DFT results

LaScIn2O6 in #148 (+1.6% uniaxial strain along [11-20], other dimensions held) was studied in SevenNet-l3i5+D3(BJ) (machine-learned potential), where its strain energy E_s equals 2.555 meV/atom and its applied uniaxial stress (σ > 0 for tension) equals 3.335 GPa. Within DFT-PBEsol, zinc-blende aluminum arsenide (+1.5% biaxial strain in the (001) plane, other dimensions held) is found to have a strain energy E_s of 4.938 meV/atom and a direction-averaged in-plane stress σ_ip (positive for tension) of 2.288 GPa.